{"compound": "orthorhombic Rb2CuAgHfTe4", "space_group": "C222", "method": "PBEsol", "formation energy per atom [eV per atom]": -0.71}
{"compound": "tetragonal LaYBC2", "space_group": "I4mm", "system": "neutral B-on-C antisite (B(C)) (site 2 of 2), 25-atom cell", "method": "optB88-vdW", "density of states within about 0.4 eV of the Fermi energy [states/eV per atom]": 0.299}
{"compound": "rhombohedral Mg2In3", "space_group": "R-3m", "system": "(0001) face, 12.2 Å film", "method": "r2SCAN", "density of states within about 0.2 eV of the Fermi energy [states/eV per atom]": 0.515}
{"compound": "trigonal Hf3Sn2S3Se7", "space_group": "P3m1", "method": "DSH", "calculated maximum bandgap in the neighbourhood of the Fermi energy [eV]": 1.651, "calculated highest occupied to lowest unoccupied eigenvalue gap [eV]": 1.651}
{"compound": "tetragonal V3Mo2Ru", "space_group": "P4/mmm", "method": "HSE06", "density of states within about 0.2 eV of the Fermi energy [states/eV per atom]": 0.505}
{"compound": "tetragonal Ta3Ag2", "space_group": "I4/mmm", "system": "(110) face, 4.7 Å film", "method": "HISS", "calculated band gap [eV]": 0.00}
{"compound": "CaRhSi", "space_group": "P4/nmm", "system": "(100) surface, 14.3 Å film", "method": "r2SCAN", "workfunction [eV]": 3.45}
{"compound": "rhombohedral YZr3Al8", "space_group": "R3m", "system": "Na incorporated on the Zr sublattice (Na(Zr)) (next to 12 Al and 4 Zr), 1 in 12", "method": "HISS", "density of states within about 0.4 eV of the Fermi energy [states/eV per atom]": 0.293}
{"compound": "tetragonal BaYAu2", "space_group": "P4/mmm", "system": "Cu incorporated on the Au sublattice (Cu(Au)), 1 in 16", "method": "r2SCAN", "lattice constant a [Å]": 3.733, "length of lattice vector c [Å]": 7.717, "⟨d⟩ from the doped site to its 5 NNs [Å]": 2.940, "relative change in volume per atom [%]": -0.276}
{"compound": "rhombohedral LaY4Al2", "space_group": "R-3m", "method": "PET-OMat-S (machine-learned potential)", "formation energy per atom [eV per atom]": -0.22}
{"compound": "monoclinic BaTiO3", "space_group": "C2/m", "method": "HSE06", "calculated minimum direct energy gap [eV]": 5.495, "experimental value": "BaTiO3 (P4mm): smallest direct gap = 3.05 eV (298 K, optical absorption)"}
{"compound": "tetragonal VO", "space_group": "P4/nmm", "method": "PBEsol", "density of states within about 0.2 eV of the Fermi energy [states/eV per atom]": 0.763, "average v_F [10⁵ m/s]": 3.376}